compound & symmetry & case & functional & min(1/τ_POP,e, 1/τ_POP,h) [per ps] \\
\hline
Pb₂Se₅ & C2 & level: amset-hse06, length: 12, thickness: 3, oxide: 0.7, gates: 2, supply: 0.6, off: -8 & HSE & 79.7 \\